Simulation summary

| Formula | Space group | Case | Functional | Result |
|---|---|---|---|---|
| orthorhombic GaSc2N3 | Imm2, no. 44 | - | HSE06+BSE | reflectivity R(λ = 589 nm) 20.54 %; 589 nm refractive index 2.658 |
| triclinic C20H20S2 | P-1, no. 2 | at 0.5 GPa | HSE06+D3 | d_max from C to its first coordination shell 1.499 Å; volumetric change -4.760 % |